At the r2SCAN+rVV10 level, a chromium adatom on copper (110) shows a d_min(adatom–Cu) at the lowest-energy adsorption site of 2.54 Å, a height above the topmost atom of the clean surface at the most stable adsorption site of 1.37 Å, a Bader charge at the lowest-energy site of 0.54 e and an abs(μ_spin) on the adatom (Hirshfeld, lowest site) of 4.41 μB.

According to r2SCAN+rVV10, a single Al adatom on Al(111) with 25% of the surface-layer atoms replaced by Cu (remark: the added element's arrangement is assumed) has a d_min(adatom–Cu) at the lowest-energy adsorption site of 2.38 Å, a height above the topmost atom of the clean surface at the most stable adsorption site of 1.29 Å and an abs(μ_spin) on the adatom (Hirshfeld, lowest site) of 0.00 μB.